Simulation summary

| Compound | Case | Method | Remark | Result |
|---|---|---|---|---|
| clean TiSi₂(001) with the C54 structure | reaction hexyne → C6H9* + H* (by C-H scission; hexyne = 3-hexyne), 1.57 nm² cell, gas at 10 Pa | transition-state theory on rev-vdW-DF2//r²SCAN+rVV10 | this method missed its lab check on sticking probabilities; the slab has a lower form | log10 k_r (reverse reaction, k_r in s⁻¹) at 250 °C 10.1; log10 of the reaction probability per surface collision at 250 °C 0.0 |
| hexagonal GaN | antisite Ga on the N sublattice, charge 0, spin 1, about C3v symmetry, nucleus: N with 4 Ga at 1.92 to 1.97 Å, 3.39 Å from the atom with the most spin, mean of 3 alike | DD-PBE0 on HSE06 geometries | the sign means little, as η is near 1 | ¹⁴N NQCC 0.53 MHz |
| unmodified molybdenum (110) | ordered monolayer of the phosphonic acid C18H39O3P (R-PO(OH)2 → RPO3* + H2, R = octadecyl) | optB88-vdW on rev-vdW-DF2 geometries | not checked against measurements; a small difference, which magnifies errors | reaction energy per additional molecule as coverage goes from 3.58 to 4.09 nm⁻² (negative if favourable) -5.0 eV; reaction energy per additional molecule as coverage goes from 4.09 to 4.77 nm⁻² (negative if favourable) -5.1 eV |
| perovskite BaCeO3 | stress-free, space group Pnma | DFT-PBEsol | not checked against measurements | wavenumber of the lowest-lying optic mode at the Brillouin-zone centre (20-atom cell, no LO–TO splitting) 60 cm^-1; highest long-wavelength optical phonon frequency (20-atom cell, no longitudinal-transverse splitting) 659 cm^-1 |